First-principles data

Cl6Cs2Ge, (111) slab, about 11 Å thick, with Cu for the outermost Cs
functional: DFT-PBEsol
ionization energy: 6.65 eV

CGe2Si2Sn in Imm2, no. 44
functional: DFT-PBE
remark: doubtful: it includes the strain energy of another functional's geometry
heat of formation: 0.39 eV atom⁻¹

Ge3N8Si3 in R-3m, no. 166, C_N center (next to 2 Ge and 2 Si), 1 in 16
functional: DFT-r2SCAN
theoretical max. energy gap near E_F: 1.238 eV
theoretical HOMO-LUMO gap: 0.000 eV

Nb3S2Se6Sn, 2D sheet
functional: DFT-PBEsol
near-Fermi-level density of states (DOS, window half-width ≈ 0.4 eV): 0.504 states/eV per atom

AlAsGaN(11-20) slab in R3m, no. 160, 3.6 Å film
functional: DFT-PBEsol
remark: doubtful: it includes the strain energy of another functional's geometry
surface energy per unit area: 0.35 J/m²

O4ScTa in C2/c, no. 15, La_Sc center, 1 in 4
functional: PBE0
theoretical max. energy gap near E_F: 6.173 eV
theoretical HOMO-LUMO gap: 6.173 eV

HfN(10-10) slab in P6_3/mmc, no. 194, 10.9 Å film
functional: DFT-PBE
surface energy per unit area: 2.05 J/m²

CoCu2(311) slab in Fm-3m, no. 225, 8.2 Å film
functional: DFT-PBEsol
theoretical energy band gap: 0.00 eV

AsLi2PZn2 in R3m, no. 160, neutral V_Li center (10-fold site), under +1.2% of biaxial strain in the (0001) plane ({111} on the underlying cubic axes), 24-atom cell, from the pure elements
functional: PET-OMat-S (machine-learned potential)
E_form: 1.61 eV

CoNi2Si6 in P-3m1
functional: DFT-PBEsol
V/N: 12.7 A^3/atom

alpha-cristobalite O2Si(100) slab in P4_12_12, no. 92, 7.6 Å film
functional: DFT-HSE06
ionization energy: 9.40 eV
experiment: O2Si (amorphous): ionisation energy = 9.4 eV

InNaTe2 in I4/mcm, no. 140
functional: PBEsol+D3(BJ)
remark: doubtful: it includes the strain energy of another functional's geometry
heat of formation: -0.57 eV atom⁻¹

HfTiZr2O8 in I-42m, neutral Ti-on-Zr antisite, 48-atom cell
functional: HSEsol
theoretical max. energy gap near E_F: 4.699 eV
theoretical HOMO-LUMO gap: 4.699 eV

Cd2MgSe3 in P2_1, no. 4, Sb_Mg center, 1 in 4
functional: DFT-HSE06
theoretical HOMO-LUMO gap: 0.811 eV
total spin magnetic moment of the cell: 0.975 Bohr magnetons
largest atomic spin magnetic moment: 0.352 Bohr magnetons

AlIn2Ga3Sb6 in P31m
functional: revPBE
remark: doubtful: it includes the strain energy of another functional's geometry
heat of formation: -0.14 eV atom⁻¹

α-Si3N4 in P31c, neutral N vacancy (site 2 of 4), 28-atom cell
functional: DFT-PBEsol
total spin magnetic moment of the cell: 1 Bohr magnetons
largest atomic spin magnetic moment: 0.108 Bohr magnetons

AlBP2 in P-4m2, no. 115
functional: DFT-r2SCAN
V/N: 15.8 A^3/atom

GaN4ScY2(010) slab in Cm, no. 8, 8.1 Å film
functional: HSEsol
EA: 2.57 eV

MoN2Ti(11-20) slab in P-6m2, no. 187, 7.2 Å film
functional: DFT-PBE
surface energy per unit area: 2.57 J/m²

CuNi in P-6m2, no. 187
functional: DFT-PBE
V/N: 11.5 A^3/atom

antifluorite Li2S(110) slab, 8.1 Å film
functional: DFT-PBEsol
surface energy per unit area: 0.57 J/m²

C2N3Nb2W3 in P-6m2, no. 187, P_C center, 1 in 8
functional: DFT-PBE
cell parameter a: 2.959 angstrom
lattice constant c: 14.46 angstrom
mean dopant–neighbour distance over the 6 closest atoms: 2.345 angstrom
ΔV_atom/V_atom: 2.091 %

CaH4Mg(001) slab in P2_1/m, no. 11, 12.0 Å film
functional: DFT-PBEsol
remark: doubtful: it includes the strain energy of another functional's geometry
surface energy per unit area: 0.33 J/m²

Mo3N4Ta3(110) slab in P4mm, no. 99, 8.6 Å film
functional: DFT-r2SCAN
near-Fermi-level density of states (DOS, window half-width ≈ 0.2 eV): 0.541 states/eV per atom

rutile GeO2(100) slab, 8.9 Å film
functional: DFT (LDA)
EA: 6.54 eV

Ir3Rh in I4/mmm, no. 139
functional: DFT (LDA)
near-Fermi-level density of states (DOS, window half-width ≈ 0.4 eV): 1.023 states/eV per atom

Fe, (110) slab, about 10 Å thick, with Co for the outermost Fe
functional: DFT-PBE
magnetization M: 2.24 μB/atom

CHf2N in Pmmn, no. 59
functional: DFT-PBEsol
heat of formation: -1.57 eV atom⁻¹

β-B2Mo in R-3m, no. 166
functional: DFT-PBE
heat of formation: -0.45 eV atom⁻¹
experiment: B2Mo (hexagonal, P6/mmm): formation enthalpy = -96.3 kJ/mol (298 K)

Pb2SSe(11-20) slab in P3m1, no. 156, 10.1 Å film
functional: DFT-r2SCAN
remark: doubtful: it includes the strain energy of another functional's geometry
surface energy per unit area: 0.12 J/m²

CuLaOSb(100) slab in P4/nmm, no. 129, 6.1 Å film
functional: MACE-MPA-0 (machine-learned potential)
surface energy per unit area: 0.85 J/m²

GeSeSnTe in R3m, no. 160
functional: PET-OMAD-S (machine-learned potential)
lowest zone-center optical phonon frequency (negative if imaginary): 62.07 1/cm